DFT results

Formula	System	Theory	Remark	Result
diffusive transport of aluminum in the bulk of molybdenum	-	GGA-PBEsol	the same calculation in r2SCAN missed its lab check	relative energy of substitutional Al, referenced to the most stable Al state there 0.00 eV; relative energy of the substitutional Al–vacancy pair on Mo sites, referenced to the most stable Al state there 2.90 eV
Al diffusion along the (11$\bar{2}$3)[1$\bar{1}$00] symmetric tilt grain boundary in hcp Ru	-	GGA-PBEsol	the same calculation in r2SCAN missed its lab check	relative energy of substitutional Al, referenced to the most stable Al state there 0.00 eV; relative energy of the substitutional Al–vacancy pair on Ru sites, referenced to the most stable Al state there 1.70 eV; interstitial or interstitialcy Al defect energy, with the most stable Al state there as zero 1.76 eV
Al diffusion along the coincidence interface of Cu(111) with two sheets of graphene	12:13 surface unit cell match, twist angle 16.1°, graphene strain -1.5% and -1.5%	rev-vdW-DF2	the same calculation in r2SCAN missed its lab check; an idealized interface	relative energy of substitutional Al, referenced to the most stable Al state there 0.00 eV; relative energy of the substitutional Al–vacancy pair on Cu sites, referenced to the most stable Al state there 0.84 eV; interstitial or interstitialcy Al defect energy, with the most stable Al state there as zero 0.84 eV
Al diffusion along the coincidence interface of Cu(111) with two sheets of 2H-MoS2	19:12 lattice match, 6.6° rotation, strains of -0.2% and -0.2% in MoS$_{2}$	rev-vdW-DF2	the same calculation in r2SCAN missed its lab check; an idealized interface	relative energy of substitutional Al, referenced to the most stable Al state there 0.00 eV; relative energy of the substitutional Al–vacancy pair on Cu sites, referenced to the most stable Al state there 0.39 eV